crystal  symmetry  theory  remark  result
OsAl  Pm-3m  RPBE on rescaled r2SCAN geometries  not checked against measurements  bulk ballistic conductance per area at 300 K (along [1-21]) 1.34 ×10¹⁵ S/m²
OsSi  Pm-3m  RPBE on rescaled r2SCAN geometries  not checked against measurements  bulk ballistic conductance per area at 300 K (along [001]) 0.456 ×10¹⁵ S/m²